compound; symmetry; case; functional; calculated band-gap energy [eV]; expt.
tetragonal BiCuSeO; P4/nmm; -2% biaxial strain in the (110) plane; r²SCAN; 0.6; unstrained BiCuSeO (ZrSiCuAs type, P4/nmm): band gap = 0.8 eV (approximate)
cubic Mg₃Y₂As₄; P4̄3m; +1.5% biaxial strain in the (001) plane; mBJ; 1.8; -